Simulation summary

| Compound | System | Theory | Remark | Result |
|---|---|---|---|---|
| surface reaction Al(CH3)2Cl(ads) → Al(CH3)2(ads) + Cl(ads) on Al/Ni-terminated NiAl(110) initially covered with PF3 at 3.2 per nm² | supercell area of 0.94 nm² | r2SCAN+rVV10//rev-vdW-DF2 | the same calculation in rev-vdW-DF2 missed its lab check on clean surfaces' barriers; it may split as it lands; no saddle was found on the path | energy of the proposed path's top above the adsorbed reactant 0.06 eV |
| the reaction Mo(CO)3* → Mo(CO)2* + CO* on Mo/Si-terminated tetragonal MoSi2(110) | - | optB88-vdW//rev-vdW-DF2 | the same calculation in rev-vdW-DF2 missed its lab check; no saddle, and the path may rise further | energy of the proposed path's top above the adsorbed reactant 0.56 eV |
| BCl2(a) → BCl(a) + Cl(a) on the Rh(100) facet | - | r2SCAN+rVV10//rev-vdW-DF2 | the same calculation in rev-vdW-DF2 missed its lab check; no saddle was found on the path | energy of the proposed path's top above the adsorbed reactant 0.29 eV |
| reaction Al(iPr-amd)I2* → Al(iPr-amd)I* + I* on Al/Cu-terminated η2-CuAl(001) (axes b < c < a) | iPr-amd: N,N'-diisopropylacetamidinate | RPBE//rev-vdW-DF2 | no saddle, as the path falls straight to the products | energy of the proposed path's top above the adsorbed reactant 0.07 eV; energy of the proposed path's top relative to the gas-phase reactant 0.13 eV |
| the reaction HCOOH* → COOH* + H* on Ru(10-15) precovered with 2.4 Me-amd per nm² | 1.69 nm² cell, Me-amd: N,N'-dimethylacetamidinate | r2SCAN+rVV10//rev-vdW-DF2 | the same calculation in rev-vdW-DF2 missed its lab check on clean surfaces' barriers; no saddle, as the path falls straight to the products; the top lies below the separated reactants or products | energy of the proposed path's top above the adsorbed reactant -0.02 eV; energy of the proposed path's top above the separately adsorbed products 1.18 eV |
| dissociation of adsorbed SiH3N(CH3)2 into adsorbed N(CH3)2 and SiH3 on the Ni/Si-terminated NiSi(111) surface bearing 1.9 acetylacetonate (acac) per nm² | 1.54 nm² cell, acac: acetylacetonate | RPBE//rev-vdW-DF2 | an adsorbed state may be short-lived; no saddle, and the path may rise further; the reactant is unbound in this method, so this means little | energy of the proposed path's top above the adsorbed reactant 0.68 eV |
| reaction Ni(tmeda)Cl2* → NiCl2* + tmeda* on Al-terminated Ni2Al3(10-11) | tmeda: tetramethylethylenediamine | rev-vdW-DF2 | this method missed its lab check; it probably has a faster way to split; no saddle, and the path may rise further | energy of the proposed path's top above the adsorbed reactant 0.37 eV; energy of the proposed path's top relative to the gas-phase reactant -4.54 eV |
| the reaction Al(C2H5)3* → Al(C2H5)2* + C2H5* on Al/Rh-terminated RhAl(110) precovered with 3.0 CH2CHCH2 per nm² | 1.01 nm² cell | rev-vdW-DF2 | this method missed its lab check on clean surfaces' barriers; it may split as it lands; the barrier may be too high, as the path starts above the reactants' lowest state; no saddle was found on the path | energy of the proposed path's top above the adsorbed reactant 0.39 eV |
| the reaction SiH2I2* → SiH2I* + I* on Si-terminated C54-TiSi2(111) precovered with 4.4 CH3CH(CH3)O per nm² | 1.36 nm² cell | r2SCAN+rVV10//rev-vdW-DF2 | the same calculation in rev-vdW-DF2 missed its lab check on clean surfaces' barriers; the surface itself rearranges; the layer rearranges into a lower form than its reference; an adsorbed state may be short-lived; the layer has a lower arrangement that the search missed; counts from the reactant's rearranged layer; the top may be too high, as its layer is in a higher form than the reactant's; the search may have missed a lower arrangement of the layer; getting through the layer probably has a higher barrier; no saddle, and the path may rise further | energy of the proposed path's top above the adsorbed reactant 1.29 eV |
| the reaction Al(MeCp)(CH3)2* → Al(MeCp)(CH3)* + CH3* on Al-terminated D023-ZrAl3(110) | - | r2SCAN+rVV10//rev-vdW-DF2 | the same calculation in rev-vdW-DF2 missed its lab check; no saddle was found on the path; the top lies below the separated reactants or products | energy of the proposed path's top above the adsorbed reactant 0.00 eV; energy of the proposed path's top relative to the gas-phase reactant -1.68 eV |
| the reaction Al(CH3)F* → AlF* + CH3* on Al/Ru-terminated RuAl(110) | - | optB88-vdW//rev-vdW-DF2 | the same calculation in rev-vdW-DF2 missed its lab check; no saddle, as the path falls straight to the products | energy of the proposed path's top above the adsorbed reactant 0.01 eV |
| the reaction Si2H6* → 2 SiH3* on Si-terminated NiSi2(111) precovered with 9.5 Cl per nm² | 1.15 nm² cell | optB88-vdW//rev-vdW-DF2 | the same calculation in rev-vdW-DF2 missed its lab check on clean surfaces' barriers; the surface itself rearranges; the layer rearranges into a higher form than its reference, and a lower one may exist; no saddle, and the path may rise further | energy of the proposed path's top above the adsorbed reactant 3.49 eV; energy of the proposed path's top above the separately adsorbed products 2.47 eV; energy of the proposed path's top relative to the gas-phase reactant 3.11 eV |
| elementary step MoO2Cl2* → MoO2Cl* + Cl* on CH3-covered Mo(321) with 7.2 preadsorbed CH3 per nm² | supercell area of 1.11 nm² | optB88-vdW//rev-vdW-DF2 | the same calculation in rev-vdW-DF2 missed its lab check on clean surfaces' barriers; the layer rearranges into a higher form than its reference, and a lower one may exist; the barrier may be too high, as the path starts above the reactants' lowest state; the search may have missed a lower arrangement of the layer; no saddle was found on the path | energy of the proposed path's top above the adsorbed reactant 0.56 eV |
| decomposition of adsorbed SiFI3 to adsorbed SiFI2 and adsorbed I on silicon-terminated HfSi(210) (indexed with b < c < a) | - | r2SCAN+rVV10//rev-vdW-DF2 | the same calculation in rev-vdW-DF2 missed its lab check; an adsorbate has partly split; it probably has a faster way to split; no saddle, as the path falls straight to the products | energy of the proposed path's top above the adsorbed reactant 0.06 eV |
| Si3H8* → SiH3SiH2* + SiH3* on O-precovered, Si-terminated Mo3Si(110) (17.0 O/nm²) | supercell area of 1.35 nm² | rev-vdW-DF2 | this method missed its lab check on clean surfaces' barriers; the surface itself rearranges; the layer rearranges into a lower form than its reference; an adsorbed state may be short-lived; it may split as it lands; the layer has a lower arrangement that the search missed; the program warned about an electronic state; counts from the reactant's rearranged layer; the top may be too high, as its layer is in a higher form than the reactant's; the search may have missed a lower arrangement of the layer; may include a further rebuilding of the surface; no saddle, and the path may rise further | energy of the proposed path's top above the adsorbed reactant 2.98 eV |
| the reaction AlH2(Cp)* → AlH2* + (Cp)* on Al/Cu-terminated θ-CuAl2(101) | - | optB88-vdW//rev-vdW-DF2 | the same calculation in rev-vdW-DF2 missed its lab check; no saddle was found on the path | energy of the proposed path's top above the adsorbed reactant 0.56 eV; energy of the proposed path's top relative to the gas-phase reactant -0.97 eV |
| Al(CH3)2Cl* → Al(CH3)Cl* + CH3* step on Al-terminated Al3Ti(110) already holding 3.6 N(CH3)2* per nm² | supercell area of 1.4 nm² | RPBE//rev-vdW-DF2 | an adsorbed state may be short-lived; the layer rearranges into a higher form than its reference, and a lower one may exist; no saddle, as the path falls straight to the products; the reactant is unbound in this method, so this means little | energy of the proposed path's top above the adsorbed reactant 1.04 eV |